Relaxed structures from a DFT study of a Si vacancy near the interface of Hf0.5Zr0.5O2/SiO2 on Si(001)

They can include metastable forms and reference structures, such as a clean host or a free molecule. Learned potentials proposed many of the starting structures, and made any amorphous part.

A periodic cell (H4Hf17O130Si121Zr16, charge +3, net moment 1 μB), relaxed in r2SCAN:
288
Lattice="10.8885 0 0 0 10.8885 0 1.0861 -0.355 38.0228" pbc="T T T"
O 2.868 2.742 0.222
Si 9.489 9.267 0.235
Si 4.051 3.859 0.258
Si 2.04 7.038 0.335
O 8.351 8.114 0.282
Si 1.605 1.732 0.395
Si 4.144 9.394 0.395
Si 7.543 1.801 0.525
Si 7.235 6.955 0.48
Si 9.223 3.585 0.571
Si 2.862 0.051 1.625
Si 0.28 8.14 1.565
Si 8.504 0.026 1.728
Si 5.706 2.778 1.669
Si 3.05 5.463 1.746
Si 8.352 5.367 1.815
Si 5.663 8.194 1.752
Si 0.114 2.763 1.868
Si 4.301 1.377 2.974
Si 9.823 6.785 2.995
Si 1.563 9.53 3
Si 7.065 9.567 3.042
Si 1.585 4.148 3.065
Si 4.368 6.808 3.129
Si 9.802 1.294 3.202
Si 6.955 4.098 3.164
Si 5.66 0.026 4.408
Si 2.955 2.733 4.402
Si 2.94 8.19 4.418
Si 8.434 8.154 4.389
Si 8.37 2.703 4.476
Si 0.245 5.48 4.474
Si 0.279 10.828 4.51
Si 5.667 5.459 4.551
Si 1.624 1.365 5.797
Si 7.007 1.353 5.81
Si 4.278 4.075 5.818
Si 9.753 4.089 5.794
Si 1.611 6.832 5.81
Si 7.081 6.826 5.813
Si 4.315 9.541 5.782
Si 9.766 9.481 5.805
Si 8.388 -0.032 7.145
Si 2.97 0.014 7.186
Si 0.233 2.721 7.157
Si 5.655 2.726 7.176
Si 8.407 5.441 7.199
Si 2.959 5.463 7.192
Si 0.232 8.145 7.197
Si 5.691 8.179 7.167
Si 9.735 1.341 8.485
Si 4.327 1.373 8.549
Si 1.574 4.108 8.511
Si 7.011 4.079 8.537
Si 1.595 9.521 8.523
Si 7.052 9.519 8.539
Si 4.367 6.796 8.552
Si 9.765 6.795 8.563
Si 5.705 0.004 9.892
Si 11.08 -0.022 9.862
Si 8.351 2.668 9.864
Si 2.962 2.782 9.863
Si 11.103 5.419 9.92
Si 2.982 8.171 9.882
Si 8.395 8.15 9.931
Si 5.727 5.448 9.982
Si 1.589 1.367 11.108
Si 9.692 4.014 11.195
Si 1.6 6.815 11.226
Si 4.382 9.513 11.231
Si 7.009 1.35 11.31
Si 4.29 4.117 11.304
Si 9.716 9.529 11.292
Si 7.144 6.777 11.388
Si 2.989 0.074 12.434
Si 11.088 2.645 12.469
Si 11.193 8.231 12.553
Si 8.362 -0.016 12.713
Si 5.62 2.716 12.659
Si 2.929 5.522 12.659
Si 5.696 8.141 12.678
Si 8.5 5.325 12.752
Si 1.339 4.216 13.783
Si 1.67 9.637 13.789
Si 9.778 1.341 13.96
Si 4.175 1.403 13.954
Si 6.932 4.056 14.03
Si 4.234 6.935 14.09
Si 6.911 9.593 14.128
Si 10.222 5.327 14.508
Si 2.491 2.655 15.121
Si 0.541 0.22 15.219
Si 8.599 2.91 15.22
H 10.39 6.616 15.236
Si 5.825 5.74 15.325
Si 3.262 8.798 15.286
Si 5.017 10.507 15.309
O 9.599 4.192 15.543
O 1.498 1.471 15.642
O 7.131 6.732 15.676
Si 7.907 8.107 15.781
O 3.072 3.393 16.426
O 8.176 2.134 16.574
O 11.199 10.267 16.593
H 5.385 0.023 16.693
O 2.471 8.665 16.727
O 5.134 5.515 16.765
O 8.864 8.177 17.038
Si 1.289 9.41 17.601
O 6.499 3.627 17.806
O 10.066 5.975 17.915
Si 2.601 3.444 17.992
O 1.081 4.054 18.031
Si 7.857 2.767 18.054
Si 5.341 4.703 18.162
Si 9.805 7.523 18.283
O 11.208 8.307 18.263
O 9.24 3.542 18.44
O 2.676 1.955 18.578
O 3.851 4.264 18.645
Si 10.517 4.559 18.626
O 2.003 10.324 18.702
O 7.396 1.62 19.054
O 5.993 5.616 19.311
Si 2.096 0.82 19.572
O 8.988 7.736 19.662
O 0.588 1.309 19.917
O 6.665 10.129 19.992
O 10.736 4.834 20.182
Si 7.534 0.596 20.301
O 9.139 0.316 20.386
Si 6.423 5.259 20.847
O 2.979 0.631 20.892
Si 10.386 1.069 21.07
O 7.872 4.604 21.072
Si 9.225 8.053 21.262
Hf 6.017 8.871 21.369
O 5.329 4.21 21.457
O 6.415 6.74 21.52
O 10.441 8.997 21.497
O 7.123 1.23 21.71
O 3.297 5.789 21.691
Zr 9.767 4.52 21.847
O 10.042 2.464 21.887
O 4.169 8.27 21.904
O 9.372 6.659 22.119
O 7.902 8.666 22.072
O 2.908 3.169 22.187
Si 3.935 4.4 22.23
O 1.575 7.707 22.172
O 10.996 0.309 22.364
Si 3.047 7.212 22.404
O 5.394 10.342 22.619
Hf 3.202 1.078 22.824
Zr 0.708 9.252 23.132
O 11.347 4.833 23.16
O 2.589 10.005 23.297
Zr 7.619 6.695 23.392
Hf 6.61 0.887 23.607
O 4.936 1.994 23.636
O 1.618 1.841 23.743
O 6.496 5.06 23.843
O 3.874 4.631 23.885
Hf 10.457 1.573 23.983
O 8.44 2.006 24.039
O 8.897 4.903 23.953
O 3.367 7.232 24.077
O 5.899 7.661 24.082
Hf 1.886 3.85 24.205
Zr 4.443 9.237 24.178
O 11.508 7.854 24.705
O 10.657 -0.229 24.789
Zr 10.466 6.044 24.789
O 8.77 7.495 24.849
O 6.274 10.174 24.931
Hf 5.062 5.962 25.02
O 3.737 0.353 25.103
Zr 7.546 3.65 25.062
O 11.02 3.111 25.287
O 1.43 5.494 25.504
O 6.614 1.703 25.603
Zr 4.573 2.243 25.811
O 2.725 3.039 25.943
O 5.617 4.061 25.958
Hf 2.173 7.338 26.059
O 3.732 8.783 26.088
O 6.742 6.289 26.351
O 3.797 6.065 26.561
O 8.652 9.762 26.592
O 9.817 6.003 26.668
Zr 6.846 -0.248 26.822
Hf 10.552 10.462 26.834
O 1.483 0.808 26.921
Hf 8.329 7.6 26.851
O 1.283 9.134 26.927
O 8.022 3.758 26.972
Zr 3.043 10.49 26.969
O 9.957 1.492 27.101
Hf 0.94 2.745 27.189
O 4.741 0.875 27.409
O 6.55 8.785 27.629
Zr 6.515 4.933 27.934
O 1.898 6.872 28.1
O 9.975 7.923 28.123
O 7.316 1.132 28.254
O 10.414 3.929 28.273
O 2.262 3.757 28.391
Hf 8.899 2.515 28.457
O 4.923 3.625 28.45
Zr 3.363 5.476 28.541
O 8.04 6.177 28.611
Hf 9.971 5.866 28.827
O 5.224 6.391 28.92
O 2.787 9.699 28.948
O 10.625 10.343 28.932
Zr 0.838 8.521 29.049
Zr 5.632 1.876 29.26
O 0.919 1.868 29.442
O 7.305 3.468 29.476
Hf 5.803 8.315 29.46
O 5.427 10.443 29.71
O 3.752 1.488 29.971
O 11.087 6.933 30.218
Hf 2.369 2.945 30.274
O 9.258 1.879 30.363
O 2.932 5.088 30.451
O 7.404 8.185 30.469
Hf 3.629 10.346 30.583
Zr 10.897 0.49 30.665
O 9.553 4.674 30.82
O 4.437 8.453 30.98
O 0.927 9.365 30.979
O 5.858 2.504 31.333
Zr 7.93 3.244 31.479
O 1.993 0.862 31.694
O 1.063 3.687 31.722
Si 10.591 4.507 32.032
Si 7.725 8.418 32.03
O 3.506 3.357 32.164
O 7.103 4.955 32.176
Hf 11.175 7.858 32.2
O 2.41 7.216 32.348
O 9.187 7.869 32.326
O 9.898 0.114 32.399
O 7.47 9.971 32.386
Zr 2.527 5.179 32.529
Si 4.845 2.596 32.599
O 11.234 5.813 32.722
O 7.811 1.724 32.767
O 3.249 9.839 32.786
O 6.521 7.613 32.872
Si 8.416 0.253 33.01
O 4.296 1.126 33.038
Hf 4.085 7.957 33.017
Si 2.785 0.474 33.075
O 4.752 5.952 33.056
O 9.792 3.59 33.158
Si 6.397 5.96 33.185
O 5.453 3.333 33.935
O 11.244 8.703 34.021
O 1.959 0.774 34.407
O 2.439 5.199 34.519
O 8.263 0.053 34.644
O 7.207 5.845 34.613
Si 10.007 3.437 34.797
O 3.442 7.631 34.916
O 11.528 2.884 35.183
O 8.829 2.507 35.378
Si 5.129 2.806 35.44
O 9.666 4.903 35.389
O 9.293 7.464 35.376
Si 10.795 8.128 35.433
Si 1.976 1.958 35.508
O 3.507 2.548 35.47
Si 8.518 6.053 35.542
Si 2.47 6.468 35.504
Si 7.829 1.248 35.623
O 6.22 1.594 35.643
O 11.864 6.999 35.887
O 5.452 3.818 36.707
O 10.823 9.232 36.69
O 1.879 1.275 37
O 2.917 5.882 36.985
O 8.162 0.776 37.146
O 7.906 5.985 37.07
H 5.874 9.609 37.21
H 10.837 3.692 37.299
O 4.142 7.899 37.997

A periodic cell (H4Hf17O130Si121Zr16, charge +1, net moment 1 μB), relaxed in r2SCAN:
288
Lattice="10.8885 0 0 0 10.8885 0 1.0861 -0.355 38.0228" pbc="T T T"
O 2.887 2.747 0.17
O 8.355 8.132 0.227
Si 4.065 3.874 0.284
Si 9.497 9.288 0.26
Si 1.622 1.749 0.419
Si 2.045 7.069 0.373
Si 4.146 9.412 0.429
Si 7.243 6.983 0.506
Si 7.548 1.822 0.566
Si 9.224 3.604 0.611
Si 0.282 8.17 1.547
Si 2.864 0.074 1.629
Si 8.522 0.043 1.718
Si 5.712 2.805 1.661
Si 3.067 5.485 1.726
Si 8.358 5.405 1.822
Si 5.675 8.215 1.756
Si 0.139 2.786 1.865
Si 4.313 1.4 2.99
Si 9.84 6.822 3.02
Si 1.567 9.548 3.01
Si 1.602 4.182 3.08
Si 4.38 6.825 3.138
Si 7.075 9.598 3.057
Si 9.816 1.318 3.202
Si 6.963 4.123 3.171
Si 5.671 0.051 4.407
Si 2.97 2.766 4.394
Si 2.954 8.212 4.405
Si 8.443 8.191 4.387
Si 0.288 -0.031 4.503
Si 8.384 2.727 4.461
Si 0.276 5.517 4.472
Si 5.682 5.489 4.549
Si 1.641 1.393 5.792
Si 7.017 1.388 5.816
Si 4.297 4.101 5.827
Si 9.768 4.124 5.783
Si 1.645 6.865 5.832
Si 7.093 6.859 5.82
Si 9.774 9.524 5.816
Si 4.325 9.561 5.784
Si 0.246 2.758 7.136
Si 2.985 0.044 7.173
Si 8.39 0.012 7.154
Si 5.673 2.762 7.182
Si 3.009 5.501 7.21
Si 8.427 5.473 7.185
Si 0.248 8.185 7.182
Si 5.701 8.205 7.17
Si 4.341 1.398 8.547
Si 9.764 1.391 8.486
Si 1.61 4.119 8.494
Si 7.043 4.119 8.548
Si 9.773 6.838 8.548
Si 1.617 9.549 8.512
Si 7.048 9.554 8.545
Si 4.431 6.817 8.612
Si 11.102 0.024 9.835
Si 5.703 0.035 9.903
Si 8.358 2.72 9.895
Si 2.989 2.816 9.87
Si 11.137 5.475 9.887
Si 2.989 8.189 9.878
Si 8.416 8.202 9.926
Si 5.847 5.48 10.068
Si 1.6 1.394 11.095
Si 9.813 4.029 11.147
Si 1.592 6.855 11.226
Si 4.372 9.527 11.225
Si 7.025 1.37 11.322
Si 4.335 4.146 11.309
Si 9.739 9.601 11.25
Si 7.306 6.849 11.527
Si 2.91 0.017 12.459
Si 11.081 2.649 12.512
Si 2.941 5.54 12.626
Si 10.999 8.124 12.554
Si 8.325 -0.039 12.709
Si 5.607 2.7 12.666
Si 5.707 8.191 12.702
Si 9.227 6.684 13.366
Si 1.475 4.119 13.77
Si 1.559 9.551 13.789
Si 4.197 1.307 13.935
Si 9.749 1.32 13.958
Si 4.216 6.942 14.062
Si 6.792 4.001 14.168
Si 6.965 9.53 14.197
Si 10.563 5.254 14.738
Si 2.574 2.551 15.102
Si 0.512 0.184 15.214
Si 8.622 2.936 15.19
Si 3.23 8.784 15.243
Si 5.04 10.434 15.283
Si 5.734 5.757 15.371
Si 8.161 7.764 15.361
O 1.518 1.411 15.6
O 9.673 4.149 15.577
H 11.062 6.315 15.653
O 6.969 6.746 15.777
O 3.098 3.286 16.441
O 8.168 2.157 16.547
O 11.194 10.278 16.627
H 5.292 -0.022 16.686
O 2.48 8.665 16.716
O 4.995 5.468 16.787
O 8.998 7.97 16.76
Si 1.273 9.361 17.583
O 6.501 3.645 17.812
O 10.066 5.875 17.935
Si 7.84 2.752 18.028
Si 2.598 3.339 17.987
O 1.079 3.953 18.03
Si 9.787 7.457 18.119
Si 5.288 4.665 18.159
O 11.208 8.219 18.197
O 9.237 3.463 18.486
O 2.654 1.849 18.576
Si 10.524 4.475 18.627
O 3.832 4.15 18.685
O 1.954 10.224 18.761
O 7.349 1.6 19.019
O 5.914 5.586 19.322
O 8.976 7.733 19.527
Si 2.059 0.738 19.579
O 11.449 1.26 19.932
O 6.606 10.132 19.979
O 10.765 4.745 20.188
Si 7.485 0.595 20.273
O 9.087 0.302 20.379
Si 6.384 5.225 20.835
O 2.937 0.588 20.915
Si 10.34 1.038 21.065
O 7.84 4.58 21.062
Si 9.212 8.019 21.132
Hf 5.992 8.847 21.329
O 10.432 8.951 21.434
O 5.312 4.17 21.479
O 6.369 6.708 21.512
O 7.08 1.233 21.688
O 3.29 5.766 21.693
Zr 9.745 4.496 21.816
O 10.014 2.433 21.891
O 4.142 8.26 21.909
O 9.34 6.632 22.023
O 7.891 8.63 21.973
O 2.878 3.152 22.204
Si 3.917 4.375 22.239
O 1.554 7.669 22.169
O 10.921 0.264 22.368
Si 3.03 7.189 22.399
O 5.393 10.311 22.605
Hf 3.164 1.052 22.831
Zr 0.667 9.217 23.097
O 11.322 4.818 23.154
Zr 7.615 6.682 23.338
O 2.547 9.976 23.298
Hf 6.586 0.879 23.584
O 4.912 1.978 23.622
O 1.574 1.819 23.731
O 6.485 5.057 23.838
O 3.855 4.613 23.893
O 8.879 4.903 23.93
Hf 10.424 1.552 23.979
O 8.41 1.999 24.028
O 3.354 7.213 24.072
O 5.893 7.651 24.063
Hf 1.856 3.832 24.196
Zr 4.429 9.215 24.152
O 11.485 7.837 24.692
Zr 10.447 6.027 24.781
O 8.747 7.483 24.818
O 10.627 10.643 24.792
O 6.247 10.172 24.924
Hf 5.054 5.959 25.012
O 3.709 0.347 25.079
Zr 7.528 3.647 25.052
O 10.995 3.098 25.285
O 1.412 5.481 25.496
O 6.593 1.7 25.589
Zr 4.555 2.237 25.792
O 2.702 3.019 25.933
O 5.601 4.056 25.952
Hf 2.157 7.328 26.048
O 3.716 8.774 26.07
O 6.722 6.29 26.351
O 3.783 6.06 26.553
O 8.628 9.758 26.58
O 9.793 6.002 26.656
Zr 6.822 -0.246 26.813
Hf 8.313 7.597 26.831
Hf 10.532 10.45 26.833
O 1.462 0.798 26.913
O 1.27 9.127 26.915
O 8.007 3.76 26.96
Zr 3.025 10.481 26.951
O 9.939 1.483 27.104
Hf 0.926 2.736 27.191
O 4.721 0.872 27.391
O 6.527 8.791 27.622
Zr 6.503 4.935 27.933
O 1.885 6.871 28.089
O 9.964 7.928 28.102
O 7.296 1.139 28.243
O 10.399 3.933 28.262
O 2.251 3.759 28.381
Hf 8.884 2.517 28.454
O 4.913 3.633 28.454
Zr 3.352 5.477 28.542
O 8.028 6.185 28.603
Hf 9.96 5.872 28.823
O 5.215 6.397 28.915
O 2.778 9.704 28.936
O 10.614 10.342 28.932
Zr 11.717 8.522 29.047
Zr 5.619 1.88 29.267
O 0.913 1.873 29.432
O 7.298 3.478 29.47
Hf 5.787 8.325 29.46
O 5.415 10.46 29.709
O 3.737 1.496 29.959
O 11.075 6.941 30.203
Hf 2.359 2.957 30.276
O 9.254 1.885 30.35
O 2.918 5.093 30.444
O 7.39 8.203 30.464
Hf 3.61 10.354 30.582
Zr 10.891 0.496 30.665
O 9.552 4.683 30.81
O 4.422 8.467 30.969
O 0.929 9.37 30.973
O 5.848 2.52 31.328
Zr 7.925 3.259 31.485
O 1.983 0.872 31.688
O 1.055 3.693 31.721
Si 10.585 4.517 32.031
Si 7.722 8.426 32.028
O 3.503 3.368 32.158
O 7.096 4.968 32.173
Hf 11.176 7.873 32.22
O 2.409 7.222 32.341
O 9.186 7.875 32.3
O 9.892 0.124 32.392
O 7.472 9.977 32.391
Si 4.842 2.607 32.607
Zr 2.525 5.186 32.551
O 7.805 1.727 32.739
O 11.233 5.825 32.711
O 3.235 9.849 32.774
O 6.519 7.621 32.866
Si 8.412 0.264 33.021
O 4.29 1.128 33.01
Hf 4.077 7.967 33.03
Si 2.776 0.487 33.076
O 4.751 5.964 33.054
O 9.781 3.607 33.152
Si 6.398 5.969 33.198
O 5.452 3.339 33.937
O 11.224 8.722 34.019
O 1.956 0.789 34.404
O 2.445 5.228 34.521
O 8.26 0.077 34.646
O 7.209 5.858 34.614
Si 10.005 3.454 34.805
O 3.431 7.65 34.903
O 11.527 2.893 35.164
O 8.812 2.527 35.348
O 3.504 2.565 35.436
O 9.664 4.926 35.375
O 9.284 7.484 35.352
Si 1.977 1.968 35.525
Si 5.13 2.823 35.461
Si 2.466 6.49 35.531
Si 10.781 8.156 35.45
Si 7.828 1.266 35.648
O 6.217 1.601 35.63
Si 8.515 6.074 35.566
O 11.849 7.009 35.854
O 5.46 3.835 36.708
O 10.829 9.252 36.691
O 1.891 1.288 37.003
O 2.914 5.923 36.996
O 7.909 6.005 37.081
O 8.181 0.813 37.156
H 5.885 9.633 37.248
H 10.805 3.686 37.313
O 4.15 7.922 37.983

A periodic cell (H4Hf17O130Si121Zr16, charge -1, net moment 1 μB), relaxed in r2SCAN:
288
Lattice="10.8885 0 0 0 10.8885 0 1.0861 -0.355 38.0228" pbc="T T T"
O 2.863 2.721 0.128
O 8.329 8.102 0.184
Si 4.04 3.848 0.292
Si 9.469 9.262 0.269
Si 1.603 1.724 0.421
Si 2.015 7.043 0.388
Si 4.116 9.378 0.434
Si 7.213 6.961 0.503
Si 7.517 1.789 0.578
Si 9.191 3.566 0.609
Si 2.835 0.043 1.624
Si 0.251 8.142 1.55
Si 8.489 0.009 1.724
Si 5.68 2.772 1.66
Si 3.035 5.453 1.73
Si 8.322 5.375 1.802
Si 5.645 8.181 1.756
Si 0.111 2.753 1.86
Si 4.28 1.369 2.99
Si 9.796 6.786 3.009
Si 1.539 9.521 3.012
Si 1.568 4.146 3.085
Si 4.353 6.789 3.143
Si 7.044 9.56 3.063
Si 9.791 1.284 3.206
Si 6.939 4.091 3.167
Si 5.637 0.015 4.401
Si 2.938 2.728 4.393
Si 2.92 8.175 4.403
Si 8.415 8.154 4.387
Si 8.354 2.692 4.459
Si 0.222 5.481 4.457
Si 5.66 5.451 4.548
Si 0.263 10.826 4.508
Si 6.988 1.345 5.808
Si 1.614 1.361 5.806
Si 4.268 4.064 5.819
Si 9.736 4.085 5.793
Si 1.579 6.832 5.807
Si 7.07 6.821 5.824
Si 4.293 9.529 5.783
Si 9.744 9.486 5.817
Si 8.366 -0.026 7.145
Si 0.22 2.721 7.145
Si 2.955 0.003 7.182
Si 5.64 2.709 7.171
Si 8.399 5.439 7.197
Si 2.932 5.456 7.154
Si 0.212 8.147 7.19
Si 5.672 8.175 7.156
Si 9.721 1.358 8.492
Si 1.578 4.102 8.504
Si 6.999 4.066 8.532
Si 4.314 6.794 8.521
Si 1.575 9.518 8.531
Si 7.037 9.511 8.542
Si 4.313 1.354 8.563
Si 9.754 6.802 8.576
Si 5.694 -0.011 9.902
Si 11.054 -0.02 9.853
Si 8.366 2.703 9.882
Si 2.937 2.756 9.872
Si 5.66 5.434 9.909
Si 11.128 5.432 9.898
Si 8.358 8.136 9.946
Si 2.966 8.166 9.883
Si 1.542 1.365 11.142
Si 9.705 4.107 11.205
Si 1.607 6.814 11.249
Si 7.034 1.338 11.305
Si 4.299 4.091 11.3
Si 7.048 6.707 11.324
Si 4.371 9.489 11.256
Si 9.695 9.56 11.292
Si 2.966 0.057 12.445
Si 11.003 2.649 12.487
Si 5.643 2.674 12.626
Si 11.117 8.2 12.563
Si 8.317 5.26 12.706
Si 2.96 5.49 12.665
Si 5.701 8.092 12.677
Si 8.329 -0.015 12.762
Si 1.46 4.051 13.762
Si 9.707 6.843 13.821
Si 1.617 9.624 13.787
Si 4.269 1.31 13.972
Si 9.559 1.546 14.043
Si 4.395 6.73 14.123
Si 6.983 9.451 14.179
Si 2.596 2.536 15.085
Si 8.226 3.546 15.095
Si 10.837 5.268 15.058
Si 0.446 0.279 15.202
Si 3.274 8.691 15.232
Si 5.068 10.363 15.256
Si 6.195 5.377 15.383
Si 8.264 7.812 15.432
O 1.533 1.419 15.647
O 9.59 4.338 15.662
O 7.181 6.64 15.757
H 0.736 5.862 16.164
O 7.796 2.623 16.434
O 3.06 3.346 16.426
O 11.17 10.284 16.591
H 5.335 -0.113 16.666
O 2.462 8.642 16.701
O 5.323 5.221 16.782
O 8.918 8.12 16.933
Si 1.268 9.384 17.531
Si 7.779 2.771 18.034
Si 2.552 3.429 17.953
O 1.014 3.991 18.033
O 9.994 5.949 18.032
Si 9.769 7.545 18.19
Si 5.276 4.651 18.266
O 11.208 8.284 18.254
O 6.374 3.474 18.455
O 9.191 3.481 18.491
O 2.652 1.957 18.599
Si 10.459 4.509 18.616
O 3.731 4.308 18.672
O 1.975 10.289 18.682
O 7.627 1.363 18.81
O 5.83 5.714 19.373
Si 2.047 0.787 19.51
O 8.986 7.793 19.633
O 11.421 1.267 19.885
O 6.66 10.084 19.96
Si 7.54 0.558 20.199
O 10.728 4.736 20.197
O 9.107 0.236 20.543
Si 6.366 5.248 20.833
O 2.909 0.615 20.869
Si 10.386 1.037 21.075
O 7.829 4.617 21.084
Si 9.206 8.039 21.222
Hf 6.011 8.818 21.292
O 5.304 4.181 21.485
O 7.019 1.286 21.551
O 6.368 6.705 21.576
O 10.4 8.984 21.575
O 3.28 5.78 21.712
Zr 9.732 4.5 21.812
O 10.042 2.43 21.909
O 4.163 8.262 21.952
O 7.868 8.626 22.049
O 9.351 6.64 22.095
O 2.849 3.176 22.188
Si 3.906 4.381 22.232
O 1.566 7.697 22.191
O 11.075 0.314 22.361
Si 3.035 7.2 22.421
O 5.439 10.289 22.562
Hf 3.129 1.069 22.767
Zr 0.701 9.249 23.141
O 11.313 4.825 23.168
O 2.597 9.997 23.299
Zr 7.603 6.667 23.369
Hf 6.591 0.904 23.471
O 4.888 1.952 23.56
O 1.605 1.845 23.775
O 3.859 4.596 23.896
O 6.475 5.033 23.864
Hf 10.445 1.574 23.964
O 8.417 1.991 23.985
O 8.871 4.901 23.968
O 3.355 7.208 24.092
O 5.893 7.635 24.126
Zr 4.464 9.226 24.142
Hf 1.855 3.853 24.205
O 11.493 7.855 24.719
O 10.634 -0.23 24.78
Zr 10.446 6.045 24.777
O 8.749 7.491 24.839
O 6.273 10.202 24.87
Hf 5.048 5.947 25.032
O 3.726 0.345 25.107
Zr 7.527 3.635 25.059
O 10.991 3.101 25.292
O 6.583 1.714 25.525
O 1.408 5.494 25.505
Zr 4.544 2.227 25.738
O 2.705 3.037 25.948
O 5.598 4.047 25.987
Hf 2.167 7.339 26.059
O 3.724 8.785 26.071
O 6.723 6.293 26.369
O 3.78 6.06 26.567
O 8.642 9.764 26.571
O 9.797 6.01 26.662
Zr 6.845 -0.222 26.757
Hf 8.316 7.601 26.836
Hf 10.546 10.457 26.828
O 1.471 0.803 26.912
O 1.283 9.139 26.924
O 8.007 3.76 26.966
Zr 3.044 10.492 26.957
O 9.942 1.483 27.1
Hf 0.934 2.741 27.193
O 4.728 0.917 27.384
O 6.518 8.834 27.603
Zr 6.506 4.94 27.947
O 1.896 6.886 28.1
O 9.966 7.937 28.107
O 7.291 1.155 28.209
O 10.399 3.934 28.259
O 2.243 3.778 28.386
Hf 8.888 2.517 28.45
O 4.904 3.686 28.515
Zr 3.366 5.485 28.559
O 8.034 6.187 28.613
Hf 9.965 5.872 28.822
O 5.219 6.43 28.915
O 2.787 9.714 28.95
O 10.618 10.349 28.925
Zr 0.831 8.525 29.052
Zr 5.614 1.89 29.254
O 0.91 1.88 29.426
Hf 5.78 8.359 29.445
O 7.301 3.472 29.468
O 5.419 10.494 29.717
O 3.729 1.51 29.945
O 11.079 6.937 30.199
O 9.252 1.878 30.344
Hf 2.354 2.967 30.272
O 7.385 8.219 30.443
O 2.905 5.104 30.451
Hf 3.616 10.374 30.593
Zr 10.888 0.497 30.662
O 9.551 4.679 30.805
O 4.43 8.488 30.968
O 0.909 9.37 30.975
O 5.841 2.518 31.321
Zr 7.92 3.255 31.485
O 1.977 0.868 31.677
O 1.047 3.686 31.723
Si 10.577 4.511 32.032
Si 7.714 8.422 32.011
O 3.498 3.367 32.148
O 7.08 4.966 32.151
Hf 11.168 7.871 32.227
O 2.401 7.222 32.334
O 9.176 7.863 32.274
O 9.885 0.124 32.385
O 7.47 9.971 32.38
Si 4.835 2.603 32.601
Zr 2.517 5.182 32.558
O 7.796 1.717 32.723
O 11.225 5.821 32.709
O 6.512 7.615 32.844
O 3.216 9.844 32.773
Si 8.406 0.258 33.017
O 4.279 1.116 32.978
O 4.741 5.963 33.04
Hf 4.064 7.964 33.032
Si 2.761 0.483 33.073
O 9.764 3.602 33.144
Si 6.388 5.964 33.183
O 5.44 3.328 33.931
O 11.197 8.727 34.014
O 1.934 0.784 34.392
O 2.443 5.224 34.517
O 8.248 0.069 34.636
O 7.198 5.849 34.593
Si 9.988 3.444 34.807
O 3.42 7.64 34.894
O 11.514 2.886 35.142
O 8.792 2.513 35.328
O 9.265 7.473 35.323
O 3.487 2.552 35.404
O 9.644 4.918 35.361
Si 1.961 1.958 35.526
Si 5.115 2.811 35.464
Si 2.453 6.482 35.539
Si 10.758 8.153 35.452
O 6.2 1.583 35.606
Si 8.495 6.067 35.564
Si 7.811 1.251 35.651
O 11.83 6.998 35.816
O 5.443 3.817 36.704
O 10.809 9.236 36.689
O 1.874 1.269 36.988
O 2.883 5.907 36.993
O 8.165 0.793 37.146
O 7.876 5.996 37.061
H 5.853 9.593 37.244
H 10.758 3.624 37.296
O 4.122 7.888 37.969
